{"compound": "rhombohedral W2CrFe3", "space_group": "R-3m", "method": "r2SCAN + spin-orbit coupling", "mL(W) with spins along the c direction [μB]": 0.002, "μ_orb of W (spins ∥ a) [μB]": -0.004}
{"compound": "tetragonal Ni2Pd9Zn", "space_group": "P4/mmm", "method": "r²SCAN", "nickel site moment [μB]": 1.15}
{"compound": "tetragonal Sc3Co2Cu", "space_group": "P4/mmm", "method": "r2SCAN + spin-orbit coupling", "MAE per unit volume [MJ/m³]": -0.067, "magnetic anisotropy ΔE [meV per magnetic atom]": -0.020}
{"compound": "monoclinic VSb2", "space_group": "C2/m", "method": "r²SCAN", "remark": "The state that began with all its spins parallel has lost its moments, and lies 5.8 meV per spin above this order in r2SCAN, which is far less than parallel spins do in the model. So its spins don't follow the model, and none of these values can be relied on", "Curie-Weiss temperature θCW [K]": -310}
{"compound": "SrPtGaAl2", "space_group": "I4mm", "method": "r²SCAN", "electric field gradient (EFG) Vzz at platinum nuclei [×10²¹ V/m²]": -5.44, "EFG asymmetry (Pt)": 0.00}
{"compound": "rhombohedral KZn2(BO3)Cl2", "space_group": "R32", "system": "at 300 kelvin", "method": "r²SCAN", "percent of heat-carrying phonon scattering due to four-phonon processes": 17, "off-diagonal contribution to lattice thermal conductivity in percent": 13}
{"compound": "tetragonal Ti2NbAuC", "space_group": "P4/mmm", "method": "r²SCAN", "electric field gradient (EFG) Vzz at gold nuclei [×10²¹ V/m²]": 6.21, "EFG asymmetry (Au)": 0.00, "Au quadrupolar coupling constant CQ (absolute value) [MHz]": 82.2, "Au NQR frequency ν_NQR (highest line) [MHz]": 41.1}
{"compound": "tetragonal Zr2Co2Pt", "space_group": "P4/mbm", "method": "r2SCAN + spin-orbit coupling", "MAE per unit volume [MJ/m³]": -1.01, "magnetic anisotropy ΔE [meV per magnetic atom]": -0.25}
{"compound": "orthorhombic Cu2HgGeSe2S2", "space_group": "Fmm2", "system": "p-type conduction", "method": "HSE06 + spin-orbit coupling", "peak relaxation-time-normalized power factor at 300 K [×10¹⁰ W/(m K² s)]": 13, "peak relaxation-time-normalized power factor at 600 K [×10¹⁰ W/(m K² s)]": 41, "peak relaxation-time-normalized power factor at 900 K [×10¹⁰ W/(m K² s)]": 71}
{"compound": "tetragonal ZrTiAuIn", "space_group": "P4mm", "method": "r²SCAN", "electric field gradient (EFG) Vzz at gold nuclei [×10²¹ V/m²]": -22.6, "EFG asymmetry (Au)": 0.00, "Au quadrupolar coupling constant CQ (absolute value) [MHz]": 299, "Au NQR frequency ν_NQR (highest line) [MHz]": 150}
{"compound": "LaScO3(111) [Pnma] with a CaPtO3(010) [Cmcm] overlayer", "method": "r2SCAN+rVV10", "work of separation (WoS) [J/m²]": 1.81}
{"compound": "Sc2Pt3AuSi4", "space_group": "P-4m2", "method": "r²SCAN", "Au quadrupolar coupling constant CQ (absolute value) [MHz]": 56.4, "Au NQR frequency ν_NQR (highest line) [MHz]": 28.2}